DFT results

Formula	Space group	Functional	Remark	Result
IrSiS	P21/c	r2SCAN	-	band gap at 300 K in r2SCAN 1.12 eV
chalcopyrite-type CuN2P	-	r2SCAN	signs depend on the cell's orientation	second-harmonic coefficient (d14) 5.61 pm/V
AlInMgTe4	I-4	r2SCAN+rVV10 and r2SCAN	-	elastic constant (C11) 42.4 GPa; elastic constant (C12) 22.7 GPa; elastic constant (C13) 23.8 GPa; elastic constant (C33) 43.5 GPa; elastic constant (C44) 22.8 GPa; elastic constant (C66) 22.5 GPa
Ba2SrB2S6	C2/m	r2SCAN+rVV10	-	vibrational free energy (50 K) 48 meV/atom; vibrational free energy (100 K) 44 meV/atom; vibrational free energy (200 K) 25 meV/atom; vibrational free energy (298 K) -3 meV/atom; vibrational free energy (600 K) -128 meV/atom; vibrational free energy (1000 K) -351 meV/atom